KNa₂CdH₅ (space group Immm) was studied in optB88-vdW (remark: doubtful: it includes the strain energy of another functional's geometry), where its ΔE_f equals -0.1 eV atom⁻¹. ordered In₀.₅Al₂.₅N₂As (space group R3) was studied in r²SCAN, where its calculated minimum vertical band gap equals 1.869 eV. Within r²SCAN, Sr₃TaN₃ (space group Cmcm) (in the Ca₃TaN₃ lattice) is found to have a static dielectric constant ε_0 of 13. ordered Ba₀.₅Sr₀.₅PbO₃ (space group Imm2) was studied in r²SCAN (remark: doubtful), where its hole eff. mass (directional harmonic avg.) equals 0.880 m_0.